DFT results

## K2Na3InO4 (Pnnm)
r²SCAN results
theoretical E<sub>gap</sub>: 2.6 eV